{"compound": "Cs2SnSb2", "space_group": "#72", "method": "r2SCAN+rVV10", "ΔE_hull [meV/atom]": 0.0, "crystal binding energy relative to isolated atoms [eV atom⁻¹]": 2.65, "density [g/cm³]": 4.49, "formation energy E_f calculated with spin–orbit coupling (SOC) [eV atom⁻¹]": -0.525}
{"compound": "AgAuS", "space_group": "#11", "method": "DFT-HSE06", "calculated E_g [eV]": 0.85}